First-principles data

wurtzite boron phosphide [P6_3mc], neutral B on the P site (BP), periodic cell with 36 atoms / DFT-PBE / total spin magnetic moment of the cell: 0.004 Bohr magnetons / largest on-site spin moment: 0.001 Bohr magnetons
Mg3La3TlGa2 [P3], neutral vacant Ga site (VGa) (next to 3 La and 6 Mg), periodic cell with 27 atoms / DFT-PBE (remark: doubtful) / total spin magnetic moment of the cell: 0.499 Bohr magnetons / largest on-site spin moment: 0.019 Bohr magnetons
trigonal ordered Cd$_{0.5}$Zn$_{0.5}$Te [P3m1], B on the Zn site, +1.5% biaxial strain in the (0001) plane, 1/9 doping / hybrid DFT (HSE06) / total spin magnetic moment of the cell: 1 Bohr magnetons / largest on-site spin moment: 0.118 Bohr magnetons
GeSi9 [R3m], Ga-on-Ge substitution (GaGe), 1 of 4 replaced / AM05 (remark: doubtful) / total spin magnetic moment of the cell: 0.406 Bohr magnetons / largest on-site spin moment: 0.037 Bohr magnetons
Mg3Cd3SeTe5 [P3m1], Sb-on-Mg substitution (SbMg) (site 2 of 3), 1 of 9 replaced / DFT (r2SCAN) (remark: doubtful: the moment doesn't fit the electron count, so bands are partly filled on this k-mesh) / total spin magnetic moment of the cell: 0.780 Bohr magnetons / largest on-site spin moment: 0.223 Bohr magnetons
Li2TaNbO6 [Amm2], neutral Li vacancy, 30-atom cell / DFT (r2SCAN) / total spin magnetic moment of the cell: 1 Bohr magnetons / largest on-site spin moment: 0.208 Bohr magnetons
Al2PAs [Cm], neutral vacant As site (VAs), 36-atom supercell under -3.6% (11-20) biaxial strain ({110} of the parent cubic lattice) / DFT (LDA) (remark: doubtful) / total spin magnetic moment of the cell: 0.030 Bohr magnetons / largest on-site spin moment: 0.006 Bohr magnetons
In2Al3P2As3 [Cm], neutral vacant Al site (VAl) (next to 1 As and 3 P), periodic cell with 30 atoms / DFT (LDA) (remark: doubtful) / total spin magnetic moment of the cell: 0.997 Bohr magnetons
Al4P3As [R3m], Se-on-P substitution (SeP) (site 2 of 3), 1 of 12 replaced / DFT (LDA) (remark: doubtful) / total spin magnetic moment of the cell: 0.173 Bohr magnetons / largest on-site spin moment: 0.004 Bohr magnetons
cotunnite (lead(II) chloride), In-on-Pb substitution (InPb), 1 of 8 replaced / DFT-PBEsol / total spin magnetic moment of the cell: 0.999 Bohr magnetons / largest on-site spin moment: 0.390 Bohr magnetons
InGa3Al2N6 [Cm], Mn substituting for Al (site 1 of 2), 16.7% Mn / DFT-PBE / total spin magnetic moment of the cell: 4 Bohr magnetons / largest on-site spin moment: 3.090 Bohr magnetons
FeN (iron mononitride) [I-4m2], Se-on-N substitution (SeN), doped with 12.5% selenium and biaxially strained by +2.4% in the (001) plane / DFT-PBEsol (remark: doubtful) / total spin magnetic moment of the cell: 2.827 Bohr magnetons
WO3 [Pm-3m], neutral O vacancy, 32-atom cell / DFT-PBE (remark: doubtful: the moment doesn't fit the electron count, so bands are partly filled on this k-mesh) / total spin magnetic moment of the cell: 0.666 Bohr magnetons / largest on-site spin moment: 0.133 Bohr magnetons
Ca3AsCl3 [Pm-3m], O-on-Cl substitution (OCl), 1 of 12 replaced / SCAN (remark: doubtful: the moment doesn't fit the electron count, so bands are partly filled on this k-mesh) / total spin magnetic moment of the cell: 0.778 Bohr magnetons / largest on-site spin moment: 0.077 Bohr magnetons
Ge3Si3N8 [P-6], O substituting for N (next to 3 Ge), 6.25% O / DFT-PBE (remark: doubtful) / total spin magnetic moment of the cell: 0.333 Bohr magnetons / largest on-site spin moment: 0.035 Bohr magnetons
dolomite (CaMgC2O6), Ga-on-C substitution (GaC), 1 of 8 replaced / mBJ / total spin magnetic moment of the cell: 1 Bohr magnetons / largest on-site spin moment: 0.301 Bohr magnetons
HfZrGe2O8 [I-4], Ga-on-Ge substitution (GaGe) (site 2 of 2), 1 of 4 replaced / PW91 / total spin magnetic moment of the cell: 1 Bohr magnetons / largest on-site spin moment: 0.097 Bohr magnetons
wurtzite magnesium sulphide, As-on-S substitution (AsS), 2.78% As substitution / vdW-DF-cx / total spin magnetic moment of the cell: 1 Bohr magnetons / largest on-site spin moment: 0.585 Bohr magnetons
MgAl2O4 [Imma], neutral Mg vacancy, 28-atom cell / DFT-PBE (remark: doubtful) / total spin magnetic moment of the cell: 2 Bohr magnetons
TiSiO4 (titanium orthosilicate) [C2], F-on-O substitution (FO) (site 4 of 5), 12.5% F substitution / LAK / total spin magnetic moment of the cell: 1 Bohr magnetons / largest on-site spin moment: 0.484 Bohr magnetons
Rh2O3(II)-type aluminum oxide, neutral vacant Al site (VAl), periodic cell with 40 atoms / PBE+D3 / total spin magnetic moment of the cell: 3.001 Bohr magnetons / largest on-site spin moment: 0.389 Bohr magnetons
CdP2 (cadmium diphosphide) [Pna2_1], neutral vacant Cd site (VCd), periodic cell with 24 atoms / PBEsol+D3(BJ) (remark: doubtful) / total spin magnetic moment of the cell: 0.143 Bohr magnetons / largest on-site spin moment: 0.018 Bohr magnetons
LiAgTa2O6 [R3], Sn-on-Ta substitution (SnTa) (site 1 of 2), 1 of 8 replaced / DFT (r2SCAN) / total spin magnetic moment of the cell: 1 Bohr magnetons / largest on-site spin moment: 0.157 Bohr magnetons
zinc-blende aluminium phosphide, neutral vacant P site (VP), periodic cell with 54 atoms / B3LYP / total spin magnetic moment of the cell: 1 Bohr magnetons / largest on-site spin moment: 0.049 Bohr magnetons